* Cu in Fm-3m, adsorbed atomic H on the (100) surface, unreconstructed, with the step along [011], on the vicinal (9 -1 1) surface with terraces 11.4 Å wide, one H per 7.6 Å of step: r2SCAN+rVV10 on rescaled PBEsol geometries (remark: not checked against measurements) step-edge binding energy Eb (most favourable terrace site to most favourable step site, positive for attraction to the step) 0.06 eV, change in step formation energy per unit length when H moves from a terrace site to a step site -8 meV/Å, log₁₀(θ_step/θ_terrace) for the most favorable step and terrace sites in the dilute Boltzmann limit at 25 °C 1.1, log₁₀(θ_step/θ_terrace) for the most favorable step and terrace sites in the dilute Boltzmann limit at 200 °C 0.7, log₁₀(θ_step/θ_terrace) for the most favorable step and terrace sites in the dilute Boltzmann limit at 400 °C 0.5
* dried amorphous SiO2, with strained, exposed Si and 1.4 free OH per nm², N atom (bonded to 2 C and Hf, and to Si of the surface; one of 2 alike) of intact adsorbed HfCp(NMe2)3, coverage 0.69 per nm²: r2SCAN+rVV10 (remark: one small patch, and a learned potential made the glass; the surface is metastable, as it has a lower form; partly dissociated, with a bond stretched by over 18%) N–C bond length 1.48 angstrom, N–Hf bond length 2.49 angstrom, length of the N-Si bond to the substrate 1.84 angstrom, height relative to the topmost heavy atom of the surface before adsorption 0.6 angstrom
* conversion of adsorbed C2H5 and adsorbed oxygen into adsorbed C2H4 and adsorbed OH on Ru(10-11): optB88-vdW//rev-vdW-DF2 (remark: the same calculation in rev-vdW-DF2 missed its lab check; a lower path, on which other bonds change too, may exist) ΔE‡ from the separately adsorbed reactants 1.25 eV
* molecular O2 at an interstitial site in a-InGaZnO4 with a reduced density of 5.53 g/cm³, void-adjacent site where it sits as triplet O2 in charge state 0, neither O bonded to a metal, EF at the CBM, relative to O2 gas: HISS (remark: a learned potential made the glass; not checked against measurements, and a related check on crystals missed; without dispersion; one site in one model; includes a lasting rearrangement of the glass) ΔEf (charge -1) -0.38 eV, ΔEf (charge -2) -0.73 eV
* amorphous In-Ga-Zn-O (In:Ga:Zn = 2:1:1), In atom (bonded to 6 O; 2.68 Å from the defect) at interstitial H (charge -1; as a hydroxyl; nearest metals Ga at 2.3 Å, Zn at 2.5 Å, In at 2.7 Å, In at 2.8 Å and Zn at 2.8 Å): r2SCAN (remark: such values missed their lab check, which had only other elements; a learned potential made the glass; it may ionize in a larger cell; metals trap two of the electrons, and in HSE06 such forms are almost never as stable as charge +1; includes a lasting rearrangement of the glass) quadrupole coupling constant C_Q of ¹¹⁵In 142 MHz, quadrupolar asymmetry 0.55
* N dopant at the O site of amorphous In-Ga-O with cation ratio In:Ga = 1:2, EF = EC, with ½N2 and ½O2 as reference states: DD-PBE0 (remark: a learned potential made the glass; not checked against measurements, and a related check on crystals missed; a single hole may be bound too weakly) site-to-site standard deviation of the formation energy in charge state 0 0.34 eV
* ZnSe, Co in an interstitial position, using elemental reference phases for the atomic chemical potentials: rev-vdW-DF2 with HSE06 band edges (remark: a lower state may be missing; not checked against measurements) formation energy with the Fermi level at midgap 2.24 eV, most stable charge state with the Fermi level at midgap 1 e
* the reaction MoH2(cyclo[C(CHCH3)CHCHCHCH])(EtCp)* → MoH2(EtCp)* + cyclo[C(CHCH3)CHCHCHCH]* on Mo(110): RPBE//rev-vdW-DF2 Ea from the adsorbed reactant 0.10 eV
* amorphous Si3N4 (NH2: 4.3 nm⁻², NH: 4.3 nm⁻²), N atom (bonded to 2 C and Zr, and to Si of the surface) of intact adsorbed Zr(NMe2)4, adsorbate coverage of 0.86 per nm²: PBEsol ΔSCF on r2SCAN+rVV10 geometries (remark: its lab check passed, but had no case like this; one small patch, and a learned potential made the glass; the surface is metastable, as it has a lower form; partly dissociated, with a bond stretched by over 18%; a bond of the surface opens) EB(N 1s) (adsorbate-free surface E_vac = 0, calibrated to one experimental line) 403.54 eV, XPS chemical shift of N 1s from the substrate component 2.37 eV
* Y–Si co-doped polar o-phase ZrO2 (Pca2_1) with Y on 6.25% and Si on 3.12% of cation sites, compensated by vacancies on 1.56% of O sites, stress-free, one Zr29Y2SiO63 SQS, monodomain, 1 = long axis, 3 = polarization direction with fluorite as the nonpolar reference: PBEsol (remark: not checked against measurements; functionals disagree widely) piezoelectric constant e33 -0.64 C/m2
* monoclinic HfO2, complex of a N atom occupying an O lattice site and a N atom occupying an O lattice site, charge +4, at a 3-fold site of O, C1 symmetry, local vibrational mode: the only one, mainly a stretch of N-N: RPBE at r2SCAN's lattice (remark: its lab check passed, but had no case like this) mode frequency (harmonic) 2138 1/cm
* Al–ligand bond scission in Al(N(CH3)2)Cl* yielding AlCl* and N(CH3)2* on the Al/Sc-terminated (111) surface of Al3Sc: harmonic transition-state theory on optB88-vdW//rev-vdW-DF2 (remark: the same calculation in rev-vdW-DF2 missed its lab check on barriers) log10(kf/s⁻¹) at 200 °C 6.2, log10(kf/s⁻¹) at 300 °C 7.5, log10(kf/s⁻¹) at 400 °C 8.3, log10 of the backward rate constant in site⁻¹ s⁻¹ at 300 °C and unit coverages 10.6